According to TASK, spinel tin(IV) nitride (r2SCAN-optimized structure) has a calculated band gap of 1.43 eV. Experiment gives it a band gap of 1.55 eV (γ, spinel).